Calculated properties

With r²SCAN, we obtain for Nb2RuRh4Pt in I4/mmm a first-step mass gain due to S uptake of 1.8 %.

Calculations on NiPdP in P-62m, no. 189 with r²SCAN yield a first-step mass gain due to S uptake of 4.1 %.